Calculated properties

Within RPBE ΔSCF on r²SCAN+rVV10 geometries, a Zn atom (bonded to Ti of the surface) of the adsorbed product of the step ZnEt* → Zn* + Et* (earlier: ZnEt2 dissociates at its bond to Et) on bare TiN(100) (coverage 0.86 per nm²) (remark: its lab check passed, but had no case like this; its calibration, in a metal, may not carry over; the product may have lower forms) is found to have an E_B(Zn 2p3/2) (E_F = 0, calibrated to one experimental line) of 1022.37 eV.
A surface Zn atom (bonded to 4 O; 1.2 Å below the adsorbate-free surface's top heavy atom; one of 2 alike) beside the adsorbed product of the step O-H* + O-InMe2* → (O)2InMe* + CH4 (earlier: InMe3 binds at O-H and loses Me as CH4) on (0001)-oriented wurtzite-phase ZnO, surface-hydroxylated to 5.6 bridging OH groups/nm² (at a coverage of 0.92/nm²) was studied in r²SCAN ΔSCF on r²SCAN+rVV10 geometries (remark: its lab check passed, but had no case like this; the slab has an unscreened polarization field; the slab's own field lowers the top's lines by roughly 0.2 eV against the substrate's; its calibration, in a metal, may not carry over; the product may have lower forms), where its Zn 2p3/2 BE (vs. E_vac of the adsorbate-free surface, one-point calibration to experiment) equals 1024.52 eV.
Within HSE06 ΔSCF on r²SCAN+rVV10 geometries, a Zn atom (in C2H5Zn; bonded to C, and to 2 O and Ga of the surface) of reacted ZnEt2 (split into C2H5Zn (on Ga and O) and C2H5 (on Ga)) on pristine β-Ga2O3(010) (at a coverage of 0.73/nm²) (remark: its lab check passed, but had no case like this; the surface is metastable, as it has a lower form; its calibration, in a metal, may not carry over; other products may be lower) is found to have a Zn 2p3/2 BE (vs. E_vac of the adsorbate-free surface, one-point calibration to experiment) of 1028.72 eV.
Within RPBE ΔSCF on r²SCAN+rVV10 geometries, a Zn atom (bonded to 2 C, and to 2 Si and 2 Ti of the surface) of intact adsorbed ZnMe2 on bare C54-TiSi2(001) (coverage 0.64 per nm²) (remark: its lab check passed, but had no case like this; the thin slab distorts; the surface is metastable, as it has a lower form; its calibration, in a metal, may not carry over) is found to have an E_B(Zn 2p3/2) (E_F = 0, calibrated to one experimental line) of 1021.55 eV.